Computed values

Si self-diffusion along the Σ11 (113)[1-10] symmetric tilt grain boundary in diamond-cubic Si, charge 0 / PBEsol (remark: not checked against measurements; not relaxed in its magnetic state) / silicon vacancy formation energy: 2.95 eV